We ran HSE06 hybrid DFT on Be on C's site in 4H-SiC [P63mc] (4H polytype, charge +1, spin 3/2, on the quasi-cubic site of C, about C3v symmetry, nucleus: Be with 4 Si at 2.10 to 2.11 Å, part of the defect and with the most spin) (remark: this charge is never the stable one) and found that its ⁹Be hyperfine eigenvalue with the smallest magnitude is -6.42 MHz, its ⁹Be hyperfine tensor principal value intermediate in absolute size is -6.42 MHz and its largest-magnitude principal ⁹Be hyperfine value is -6.69 MHz.
When an O atom (bonded to 3 In; 2.75 Å from the defect) (the higher in coupling of 2 such) at interstitial H (charge -1; as H on metal; nearest metals In at 2.1 Å, In at 2.2 Å, In at 2.4 Å, In at 2.5 Å and In at 3.2 Å) in In2O3 with an amorphous structure is calculated with LAK on r2SCAN geometries (remark: such values missed their lab check; a learned potential made the glass; usually not the lowest form at this charge; includes a lasting rearrangement of the glass), the NQCC C_Q for ¹⁷O is 5.19 MHz.
When C at the Si position adjacent to Al at the Si position in low quartz (silica) (in its lowest form at each charge) is calculated with r2SCAN meta-GGA (remark: the supercell may bias an open shell's anisotropy; not checked against measurements), the lowest eigenvalue of the elastic dipole tensor in charge state +1, with the Fermi level at the VBM (positive for lattice expansion) is -4.1 eV, the elastic dipole P_mid (intermediate eigenvalue, positive for outward expansion of the crystal), charge +1, EF = VBM is -2.5 eV and the largest principal value of the elastic dipole tensor in charge state +1 with the Fermi level at the VBM (positive for lattice expansion) is 6.5 eV.
When an O atom (bonded to 1 Ga and 2 Zn; 2.51 Å from the defect) at interstitial H (charge -1; as a hydroxyl; nearest metals Zn at 2.5 Å, Zn at 2.6 Å, Ga at 2.7 Å, Zn at 2.7 Å and Ga at 2.7 Å) in amorphous Ga-Zn oxide (Ga:Zn = 1:2) is calculated with HSE06 on r2SCAN geometries (remark: such values missed their lab check; a learned potential made the glass; metals trap two of the electrons, and in HSE06 such forms are almost never as stable as charge +1; includes a lasting rearrangement of the glass), the NQCC C_Q for ¹⁷O is 4.68 MHz.